Simulation summary

r2SCAN+rVV10 predicts that tin-119 Mössbauer spectra of CH₃Cl₃Sn [Pnma] has a Sn Mössbauer isomer shift with respect to CaSnO₃ or SnO₂ of 1.33 mm/s, a tin quadrupole splitting Δ of 2.21 mm/s, a principal EFG component Vzz at the Sn site of -26.5 ×10²¹ V/m² and a Sn quadrupolar asymmetry parameter ηQ of 0.18.
r2SCAN predicts that the 119Sn Mössbauer spectrum of LaNi2SnSb [P4/nmm] has a Sn Mössbauer isomer shift with respect to CaSnO₃ or SnO₂ of 1.68 mm/s, a tin quadrupole splitting Δ of -0.12 mm/s, a principal EFG component Vzz at the Sn site of 1.42 ×10²¹ V/m² and a Sn quadrupolar asymmetry parameter ηQ of 0.00.
r2SCAN predicts that tin-119 Mössbauer spectra of MgAg₃Sn [Cmcm] has a Sn Mössbauer isomer shift with respect to CaSnO₃ or SnO₂ of 2.03 mm/s, a tin quadrupole splitting Δ of -0.59 mm/s, a principal EFG component Vzz at the Sn site of 7.15 ×10²¹ V/m² and a Sn quadrupolar asymmetry parameter ηQ of 0.04.
r2SCAN gives tin-119 Mössbauer spectra of Ga₇Sn [Fm3̄m] a Sn Mössbauer isomer shift with respect to CaSnO₃ or SnO₂ of 2.59 mm/s and a tin quadrupole splitting Δ of 0.00 mm/s.
r2SCAN+rVV10 gives the 119Sn Mössbauer spectrum of Tl2PaSn2S6 [C2/m] a Sn Mössbauer isomer shift with respect to CaSnO₃ or SnO₂ of 3.26 mm/s, a tin quadrupole splitting Δ of -0.09 mm/s, a principal EFG component Vzz at the Sn site of 1.08 ×10²¹ V/m² and a Sn quadrupolar asymmetry parameter ηQ of 0.23.
r2SCAN predicts that the 119Sn Mössbauer spectrum of Sr3Au2Sn [P4/mmm] has a Sn Mössbauer isomer shift with respect to CaSnO₃ or SnO₂ of 2.25 mm/s, a tin quadrupole splitting Δ of 1.50 mm/s, a principal EFG component Vzz at the Sn site of -18.1 ×10²¹ V/m² and a Sn quadrupolar asymmetry parameter ηQ of 0.00.
r2SCAN predicts that tin-119 Mössbauer spectra of VSn₄ [Im3̄m] has a Sn Mössbauer isomer shift with respect to CaSnO₃ or SnO₂ of 2.21 mm/s, a tin quadrupole splitting Δ of 1.86 mm/s, a principal EFG component Vzz at the Sn site of -22.4 ×10²¹ V/m² and a Sn quadrupolar asymmetry parameter ηQ of 0.00.
r2SCAN gives tin-119 Mössbauer spectra of Ti₁₂SnBi₃ [Pmmm] a Sn Mössbauer isomer shift with respect to CaSnO₃ or SnO₂ of 1.46 mm/s, a tin quadrupole splitting Δ of 0.10 mm/s, a principal EFG component Vzz at the Sn site of -1.18 ×10²¹ V/m² and a Sn quadrupolar asymmetry parameter ηQ of 0.17.
r2SCAN gives tin-119 Mössbauer spectra of Ta₅Ru₆Sn [P2/m] a Sn Mössbauer isomer shift with respect to CaSnO₃ or SnO₂ of 1.21 mm/s, a tin quadrupole splitting Δ of -0.23 mm/s, a principal EFG component Vzz at the Sn site of 2.76 ×10²¹ V/m² and a Sn quadrupolar asymmetry parameter ηQ of 0.20.
r2SCAN+rVV10 predicts that tin-119 Mössbauer spectra of La₄SnBi₂Se [P2/m] has a Sn Mössbauer isomer shift with respect to CaSnO₃ or SnO₂ of 2.02 mm/s, a tin quadrupole splitting Δ of 0.16 mm/s, a principal EFG component Vzz at the Sn site of -1.95 ×10²¹ V/m² and a Sn quadrupolar asymmetry parameter ηQ of 0.18.
r2SCAN gives the 119Sn Mössbauer spectrum of NiSnTeO6 [P-31c] a Sn Mössbauer isomer shift with respect to CaSnO₃ or SnO₂ of 0.16 mm/s, a tin quadrupole splitting Δ of -0.66 mm/s, a principal EFG component Vzz at the Sn site of 8.01 ×10²¹ V/m² and a Sn quadrupolar asymmetry parameter ηQ of 0.00.
r2SCAN predicts that tin-119 Mössbauer spectra of Pt₉Sn₂Ge [P4/mmm] has a Sn Mössbauer isomer shift with respect to CaSnO₃ or SnO₂ of 1.40 mm/s, a tin quadrupole splitting Δ of -0.06 mm/s, a principal EFG component Vzz at the Sn site of 0.78 ×10²¹ V/m² and a Sn quadrupolar asymmetry parameter ηQ of 0.00.